First-principles data

- gaseous Mo(O)Et⁻, triplet, anion of: ethyloxomolybdenum: ωB97M-V//ωB97X-D3(BJ) (remark: the singlet is spin-contaminated, so the true gap is probably about twice this; a ground state's spin is unsure) relative electronic energy of the singlet (triplet = 0) 0.33 eV